DFT results

According to HSE06-D3//r2SCAN+rVV10, MoCl5 on clean Si(100)-p(2×2) with buckled dimers (coverage 0.85 per nm², intact) (remark: the same calculation in r2SCAN+rVV10 missed its lab check; at best metastable, as a reacted form is lower in r2SCAN+rVV10) has an energy of adsorption, negative when adsorption is favorable of -5.22 eV.
According to transition-state theory on HSE06-D3(BJ)//r2SCAN+rVV10, tricarbonyl(trimethylenemethane)ruthenium adsorbed on a full inhibitor layer of (dimethylamino)trimethylsilane (bound by SiMe3(NMe2) + H* → SiC3H9* + C2H7N; 2.7 per nm²), less one molecule per cell, on amorphous Al2O3 with 7.2×10¹⁴ OH/cm² (1.11 nm² cell) (remark: not checked against measurements; one patch of a glass that a learned potential made; the slab has a lower form; with estimated vibrations) has a kB T² d ln k_des/dT for molecular desorption at 250 °C of 0.70 eV, a common logarithm of k_des in s⁻¹ for the molecularly adsorbed species leaving intact at 150 °C of 9.2, a common logarithm of k_des in s⁻¹ for the molecularly adsorbed species leaving intact at 250 °C of 10.8 and a common logarithm of k_des in s⁻¹ for the molecularly adsorbed species leaving intact at 350 °C of 11.9.
According to optB88-vdW//rev-vdW-DF2, the reaction SiF* → F* + Si* on Si-terminated C54-TiSi2(111) precovered with 8.8 Si per nm² (1.36 nm² cell) (remark: not checked against measurements) has a ΔEr (each adsorbed species calculated separately) of 0.13 eV.
According to HSE06, a Si dangling bond (backed by three Si, a model of the Pb1 centre) near the interface of interface between Si4O5N2 and Si(001) (1.0 Å into the Si from interface 2, total charge -1, reaction: Si-H + H in a bond of the channel → bare Si + H2) (remark: one path at one site in one model; the bonds that change differ from those named; this method missed its lab check) has an energy of the initial state relative to the neutral dangling bond alone, H2 in the gas and an electron at the conduction edge of Si of -0.43 eV, an energy of the transition state relative to the neutral dangling bond alone, H2 in the gas and an electron at the conduction edge of Si of 0.98 eV and an energy of the final state relative to the neutral dangling bond alone, H2 in the gas and an electron at the conduction edge of Si of 0.47 eV.